DFT results

At the mBEEF level, Mg2Cd2Hg4TeSe7 (I4mm, No. 107) (remark: doubtful: it includes the strain energy of another functional's geometry) shows a formation energy referenced to the P4mm phases of MgCdHg2Te4 and MgCdHg2Se4 of 38.43 meV per atom.